First-principles data

formula & space group & case & theory & remark & result \\
\hline
Mn2 Nb1 W1 & No. 123 & ordered, space group P4/mmm, 67% unlike pairs & EV93 & - & computed band gap 0.00 eV \\
Ca2YFe3O8 & P4/mmm & - & PBEsol & doubtful & volume 11.1 Å³/atom \\
triclinic Mg$_{2}$ZnCdO$_{4}$ & P1, no. 1 & P1 atomic arrangement & r2SCAN & - & formation energy -2.16 eV/atom \\
tetragonal InNbPt$_{2}$ & P4/mmm, no. 123 & - & TPSS & - & volume 17.0 Å³/atom \\